First-principles data

Formula & Case & Functional & Si-C bond distance to the departing ligand in the reactant complex [angstrom] & Wiberg-Mayer bond order to the leaving group (total) & Relaxed stretching force constant of the bond being broken [N/m] & q_Bader(LG), reactant (LG = leaving group) [e] & Electronic bond dissociation energy without fragment relaxation [kJ/mol] \\
\hline
gas-phase reaction SiMe3(NC4H8) → SiMe2(NC4H8) + Me & NC4H8: pyrrolidino & PBE0-D3(BJ) & 1.878 & 0.84 & 275 & -0.72 & 416 \\